Q: What does r2SCAN+rVV10 give for hafnium trisulphide (HfS3) (P21/m)?
A: The theoretical density is 5.58 g/cm^3, the energy relative to the most stable decomposition products is -39 meV/atom and the atomization energy per atom is 5.37 eV per atom.
Measurements on it find a density of 5.7 g/cm³.